r²SCAN+rVV10 predicts that the etch step (*Ge)2(*GeBr)GeBr + Br(g) → Ge-Br-Ge, with the radical bridging the two atoms whose bond has parted (Br• breaking the Ge-Ge dimer bond) on Ge(100)-(2×1):Br with one Br on each dimer atom (surface unit cell of 1.28 nm²) has a length of the newly formed Ge-Br bond in the product of 2.37 Å.